DFT results

Task: estimate the r2SCAN meta-GGA result for Ti8Sn2Sb [C2/m].
Answer: Ti–Ti nearest-neighbor distance 2.74 Å, nearest-neighbour Ti–Sb distance 2.79 Å and nearest-neighbour Ti–Sn distance 2.86 Å

Q: What does r2SCAN meta-GGA give for Sc12Ni5Al [Immm]?
A: The average QTAIM charge of Sc is 1.13 e, the average QTAIM charge of Ni is -2.18 e and the average QTAIM charge of Al is -2.62 e.

Task: estimate the r2SCAN meta-GGA result for Li2TlTaS4 [I-42m].
Answer: calculated Eg 2.4 eV

Q: What does HSE06 hybrid DFT give for CeU3Pu2N6 [C2/m]?
A: The calculated Eg is 0.0 eV.

Task: estimate the HSE06 hybrid DFT result for TlCuTeSe3 [Cmcm].
Answer: calculated band-gap energy (incl. SOC) 0.00 eV

Q: What does r2SCAN meta-GGA give for ThOs2Ge2 [I4/mmm]?
A: The electronic density of states N(EF) with SO coupling is 0.51 per eV per atom.

Task: estimate the r2SCAN+rVV10 result for Li2S2O6·2H2O [Pnma].
Answer: valence-band separation Ev1 − Ev2 0.00 eV

Q: What does r2SCAN meta-GGA give for TiNb2Pt [Ama2]?
A: The nearest-neighbour Ti–Nb distance is 2.55 Å, the Nb–Nb nearest-neighbor distance is 2.57 Å and the nearest-neighbour Ti–Pt distance is 2.83 Å.